First-principles data

At the HSE level, orthorhombic Cd3Pd3Zn2 (Immm) shows an electronic DOS in a window of about ±0.4 eV centered on the Fermi energy of 0.228 states/eV per atom and an ω_max(Γ) of the simulation cell of 181.3 cm⁻¹.
At the rev-vdW-DF2 level, rhombohedral Sn4Ge3PbSi2 (R3m) shows an electronic DOS in a window of about ±0.4 eV centered on the Fermi energy of 0.144 states/eV per atom and a ΔE_mix vs. R3m Sn4Ge3Si3 and R3m Sn4Ge3Pb3 of 38.42 meV per atom.
At the GGA-PBEsol level, monoclinic Nb10CoIr (C2/m) shows an electronic DOS in a window of about ±0.4 eV centered on the Fermi energy of 0.888 states/eV per atom, a GH of 65.98 GPa, a Hill Young's modulus EH of 178.7 GPa, an ω_max(Γ) of the simulation cell of 256.4 cm⁻¹, a Poisson's ratio (Voigt–Reuss–Hill average) of 0.354 and a longitudinal wave velocity of the polycrystalline aggregate of 5.440 km s⁻¹.
At the r²SCAN level, Ni5AuPd2 (Cmmm) shows an electronic DOS in a window of about ±0.4 eV centered on the Fermi energy of 1.052 states/eV per atom, a spin polarization P close to the Fermi level of -71.89 %, an ω_max(Γ) of the simulation cell of 261.5 cm⁻¹, a maximum site-projected spin moment of 0.899 μ_B and a ΔE_mix vs. I4/mmm Ni3Pd and I4/mmm Au3Pd of 57.80 meV per atom.
According to r²SCAN, orthorhombic PbGe5C2 (Pmm2) has an electronic DOS in a window of about ±0.4 eV centered on the Fermi energy of 0.066 states/eV per atom and an ω_max(Γ) of the simulation cell of 671.5 cm⁻¹.
According to LDA (VWN), orthorhombic W3Ta8Mo (Immm) (pressure: 16 GPa) has an electronic DOS in a window of about ±0.4 eV centered on the Fermi energy of 0.888 states/eV per atom.
At the r²SCAN level, monoclinic SiGe3C4 (Pm) shows an electronic DOS in a window of about ±0.4 eV centered on the Fermi energy of 0.246 states/eV per atom and an ω_max(Γ) of the simulation cell of 1331 cm⁻¹.
According to AM05, orthorhombic MgY2Ni (Cmmm) has an electronic DOS in a window of about ±0.4 eV centered on the Fermi energy of 0.809 states/eV per atom.
At the r²SCAN level, monoclinic VAu5 (P2/m) ((001)-plane biaxial strain: +1.5%) shows an electronic DOS in a window of about ±0.4 eV centered on the Fermi energy of 0.467 states/eV per atom, an ω_max(Γ) of the simulation cell of 186.5 cm⁻¹, a maximum site-projected spin moment of 2.668 μ_B, a strain energy per atom of 2.318 meV per atom and a mean in-plane stress (negative in compression) of 1.443 GPa.
At the GGA-PBEsol level, Y4ZrTa3As4 (C2/m) (remark: doubtful) shows an electronic DOS in a window of about ±0.4 eV centered on the Fermi energy of 0.685 states/eV per atom and a ΔE_mix vs. I4/mmm YZrAs and I4/mmm YTaAs of 8.598 meV per atom.
At the LDA (VWN) level, orthorhombic MgMnPt2 (Pmmm) (pressure: 3 GPa) shows an electronic DOS in a window of about ±0.4 eV centered on the Fermi energy of 0.399 states/eV per atom and a maximum site-projected spin moment of 3.760 μ_B.
According to DFT-LDA, MoPt3 (P63/mmc) has an electronic DOS in a window of about ±0.4 eV centered on the Fermi energy of 0.828 states/eV per atom.
At the r²SCAN level, Ta5Mo (Cmmm) shows an electronic DOS in a window of about ±0.4 eV centered on the Fermi energy of 1.111 states/eV per atom and an ω_max(Γ) of the simulation cell of 194.4 cm⁻¹.
At the GGA-PBEsol level, monoclinic BaMgPdCd (Cm) shows an electronic DOS in a window of about ±0.4 eV centered on the Fermi energy of 0.556 states/eV per atom and an ω_max(Γ) of the simulation cell of 261.0 cm⁻¹.
According to vdW-DF-cx, trigonal Ti6CN5 (P-3m1) has an electronic DOS in a window of about ±0.4 eV centered on the Fermi energy of 0.378 states/eV per atom.
At the HSE03 level, YZnNiGe2 (F222) shows an electronic DOS in a window of about ±0.4 eV centered on the Fermi energy of 0.194 states/eV per atom.